First-principles data

Within PBE0-D3(BJ)/SMD//B3LYP-D4, the aqueous cleavage of the Si-N bond of Si(OH)2-NH in the ring Si(OH)2NH(SiH2NH)3 (a cluster model of silicon nitride) by water (3 additional explicit water molecules, pure water, associative mechanism) (remark: this method missed its lab check) is found to have a Gibbs energy of the reactant complex relative to the separated reactants (25 °C) of 6.0 kJ/mol, a Gibbs energy of the first transition state relative to the separated reactants (Si-O forms, 25 °C) of 65.1 kJ/mol, a Gibbs energy of the first intermediate relative to the separated reactants (adduct, 25 °C) of 61.1 kJ/mol, a Gibbs energy of the second transition state relative to the separated reactants (3 H transfers, 25 °C) of 79.0 kJ/mol, a Gibbs energy of the second intermediate relative to the separated reactants (adduct, 25 °C) of 42.1 kJ/mol and a Gibbs energy of the third transition state relative to the separated reactants (Si-N breaks, 25 °C) of 44.0 kJ/mol.
peracetic acid (PAA) oxidation of the Si–Si bond of the Si model cluster SiH₂(OH)–SiH(SiH₃)₂ in aqueous solution (1 M etchant, +3 explicit H2O, multi-step oxidation) was studied in LC-ωPBE-D3(BJ)/SMD//B3LYP-D4 (remark: this method missed its lab check), where its Gibbs energy of the reactant complex relative to the separated reactants (25 °C) equals 22.2 kJ/mol, its Gibbs energy of the first intermediate relative to the separated reactants (adduct, 25 °C) equals 76.5 kJ/mol, its Gibbs energy of the second intermediate relative to the separated reactants (adduct, 25 °C) equals 32.4 kJ/mol, its Gibbs energy of the third transition state relative to the separated reactants (Si-O forms, Si-Si breaks, O-O breaks and 2 H transfers, 25 °C) equals 99.8 kJ/mol and its Gibbs energy of the product complex relative to the separated reactants (25 °C) equals -487.8 kJ/mol.
Si–O bond breaking in Si(OH)₃-OGa(OH)₂(H₂O) (a cluster representing gallium silicate) via H₃O⁺-assisted hydrolysis in water (microsolvated by 3 extra waters, 1 mol/L etchant, associative route) was studied in LC-ωPBE-D3(BJ)/SMD//B3LYP-D4 (remark: this method missed its lab check; includes the metal's uptake of water; the metal may hold too few waters; forms with a further bridge, which can be much lower, were left out), where its Gibbs energy of the reactant complex relative to the separated reactants (25 °C) equals -5.0 kJ/mol, its Gibbs energy of the first intermediate relative to the separated reactants (adduct, 25 °C) equals 53.7 kJ/mol, its Gibbs energy of the second transition state relative to the separated reactants (H transfer, 25 °C) equals 51.5 kJ/mol, its Gibbs energy of the second intermediate relative to the separated reactants (adduct, 25 °C) equals 42.2 kJ/mol, its Gibbs energy of the third transition state relative to the separated reactants (Si-O breaks, 25 °C) equals 49.8 kJ/mol and its Gibbs energy of the product complex relative to the separated reactants (25 °C) equals 12.2 kJ/mol.
the aqueous cleavage of the Hf-O bond of Hf(OH)3-OHf(OH)3 (a cluster model of HfO2) by OH⁻ (2 further explicit waters, etchant at 1 mol/L, hydrolysis) was studied in r2SCAN-D4/SMD//B3LYP-D4 (remark: this method missed its lab check; includes the metal's uptake of water; the metal may hold too few waters; forms with a further bridge, which can be much lower, were left out), where its Gibbs energy of the reactant complex relative to the separated reactants (25 °C) equals -112.6 kJ/mol, its Gibbs energy of the transition state relative to the separated reactants (Hf-O breaks, 25 °C) equals -62.1 kJ/mol and its Gibbs energy of the product complex relative to the separated reactants (25 °C) equals -72.1 kJ/mol.
Within r2SCAN-D4/SMD//B3LYP-D4, Ga–N bond cleavage in Ga(OH)₂(H₂O)-NHGa(OH)₂(H₂O) (a cluster model of GaN) by NH₃ in aqueous solution (3 additional explicit water molecules, 1 M etchant, pathway in which the metal first binds the incoming group) (remark: this method missed its lab check; includes the metal's uptake of water; the metal may hold too few waters; forms with a further bridge, which can be much lower, were left out) is found to have a Gibbs energy of the reactant complex relative to the separated reactants (25 °C) of -27.8 kJ/mol, a Gibbs energy of the first transition state relative to the separated reactants (Ga-N forms, 25 °C) of 11.9 kJ/mol, a Gibbs energy of the intermediate relative to the separated reactants (with the bond whole and a new group other than water on the metal, 25 °C) of -19.6 kJ/mol, a Gibbs energy of the second transition state relative to the separated reactants (Ga-N breaks, 25 °C) of 28.4 kJ/mol and a Gibbs energy of the product complex relative to the separated reactants (25 °C) of -35.4 kJ/mol.
Within ωB97M-V/SMD//B3LYP-D4, Si–Ge hydrolysis (cluster: SiH₂(OH)-GeH₃, model for: SiGe, reagent and solvent: water) (3 additional explicit water molecules, pure water, associative mechanism) (remark: this method missed its lab check) is found to have a Gibbs energy of the reactant complex relative to the separated reactants (25 °C) of 16.3 kJ/mol, a Gibbs energy of the first intermediate relative to the separated reactants (adduct, 25 °C) of 94.0 kJ/mol, a Gibbs energy of the second intermediate relative to the separated reactants (with the bond broken and a new group on the center, 25 °C) of 54.7 kJ/mol, a Gibbs energy of the third transition state relative to the separated reactants (2 H transfers, 25 °C) of 64.5 kJ/mol and a Gibbs energy of the product complex relative to the separated reactants (25 °C) of -76.0 kJ/mol.
Within ωB97M-V/C-PCM//B3LYP-D4, Si-Si bond cleavage in SiF₃-SiH₃ (a cluster model of silicon) by F⁻ in aqueous solution (microsolvated by 3 extra waters, 1 mol/L etchant, associative route) (remark: this method missed its lab check) is found to have a Gibbs energy of the reactant complex relative to the separated reactants (25 °C) of 32.4 kJ/mol, a Gibbs energy of the first intermediate relative to the separated reactants (adduct, 25 °C) of -26.5 kJ/mol, a Gibbs energy of the second transition state relative to the separated reactants (Si-O forms, 25 °C) of -11.2 kJ/mol, a Gibbs energy of the second intermediate relative to the separated reactants (adduct, 25 °C) of -16.0 kJ/mol, a Gibbs energy of the third transition state relative to the separated reactants (Si-Si breaks and 2 H transfers, 25 °C) of 45.8 kJ/mol and a Gibbs energy of the product complex relative to the separated reactants (25 °C) of -145.5 kJ/mol.
Within PBE0-D3(BJ)/SMD//B3LYP-D4, OH⁻ attack on a SiF₃-OSi(OH)F₂ cluster representing SiO₂ with Si–O bond rupture in aqueous medium (microsolvated by 3 extra waters, 1 mol/L etchant, associative route) (remark: this method missed its lab check) is found to have a Gibbs energy of the reactant complex relative to the separated reactants (25 °C) of -45.6 kJ/mol, a Gibbs energy of the first intermediate relative to the separated reactants (adduct, 25 °C) of -57.4 kJ/mol, a Gibbs energy of the second transition state relative to the separated reactants (3 H transfers, 25 °C) of -55.8 kJ/mol, a Gibbs energy of the second intermediate relative to the separated reactants (adduct, 25 °C) of -97.8 kJ/mol, a Gibbs energy of the third transition state relative to the separated reactants (Si-O forms, 25 °C) of -61.7 kJ/mol and a Gibbs energy of the third intermediate relative to the separated reactants (adduct, 25 °C) of -66.0 kJ/mol.
Within DLPNO-CCSD(T)/CBS//B3LYP-D4 plus ωB97M-V/SMD solvation, the acid hydrolysis of the Si–Si bond in the silicon cluster model Si(SiH₃)₂(OH)-SiH₃ by H₃O⁺ in aqueous solution (extra explicit H2O: 3, etchant: 1 mol/L, pathway: direct, no adduct) (remark: this method missed its lab check; probably too high, as the hydronium must stay beside the bond) is found to have a Gibbs energy of the reactant complex relative to the separated reactants (25 °C) of 29.2 kJ/mol, a Gibbs energy of the transition state relative to the separated reactants (Si-O forms, Si-Si breaks and 3 H transfers, 25 °C) of 176.0 kJ/mol and a Gibbs energy of the product complex relative to the separated reactants (25 °C) of -35.4 kJ/mol.
Si–O bond cleavage in the silicon oxynitride cluster model Si(NHSiH₃)₂(OH)-OSiH₃ by OH⁻ in aqueous solution (microsolvated by 3 extra waters, 1 mol/L etchant, associative route) was studied in ωB97M-V/C-PCM//B3LYP-D4 (remark: this method missed its lab check), where its Gibbs energy of the reactant complex relative to the separated reactants (25 °C) equals -1.8 kJ/mol, its Gibbs energy of the first transition state relative to the separated reactants (Si-O forms, 25 °C) equals 34.2 kJ/mol, its Gibbs energy of the intermediate relative to the separated reactants (adduct, 25 °C) equals 1.0 kJ/mol, its Gibbs energy of the second transition state relative to the separated reactants (Si-O breaks, 25 °C) equals 31.1 kJ/mol and its Gibbs energy of the product complex relative to the separated reactants (25 °C) equals -9.9 kJ/mol.
the aqueous Si-Si bond oxidation reaction SiHF₂-SiH₃ + H₂O₂ (cluster model of silicon) (1 M etchant, +3 explicit H2O, multi-step oxidation) was studied in r2SCAN-D4/SMD//B3LYP-D4 (remark: this method missed its lab check), where its Gibbs energy of the reactant complex relative to the separated reactants (25 °C) equals 23.6 kJ/mol, its Gibbs energy of the first transition state relative to the separated reactants (Si-O forms and H transfer, 25 °C) equals 21.7 kJ/mol, its Gibbs energy of the intermediate relative to the separated reactants (adduct, 25 °C) equals 18.4 kJ/mol, its Gibbs energy of the second transition state relative to the separated reactants (Si-O forms, Si-Si breaks, O-O breaks and H transfer, 25 °C) equals 18.4 kJ/mol and its Gibbs energy of the product complex relative to the separated reactants (25 °C) equals -517.6 kJ/mol.
Within PBE0-D3(BJ)/SMD//B3LYP-D4, the splitting of the silicon model compound Si(OH)₃-SiH₃ at the Si-Si bond by the H₂F₃⁻ anion in water (microsolvated by 3 extra waters, 1 mol/L etchant, associative route) (remark: this method missed its lab check) is found to have a Gibbs energy of the reactant complex relative to the separated reactants (25 °C) of 7.9 kJ/mol, a Gibbs energy of the first transition state relative to the separated reactants (Si-F forms, 25 °C) of 53.5 kJ/mol, a Gibbs energy of the intermediate relative to the separated reactants (adduct, 25 °C) of 38.3 kJ/mol, a Gibbs energy of the second transition state relative to the separated reactants (Si-Si breaks and 4 H transfers, 25 °C) of 54.8 kJ/mol and a Gibbs energy of the product complex relative to the separated reactants (25 °C) of -105.6 kJ/mol.